MnFe2PdNi8 in Pmmm by WC → atomic volume 11.1 Å³ per atom